Simulation summary

compound & symmetry & system & theory & ΔE$_{f}$ without atomic relaxation [eV] \\
\hline
In7AlSb8 & F-43m & neutral In vacancy, site 4a at 0 0 0, In-rich & r²SCAN+rVV10 & 3.18 \\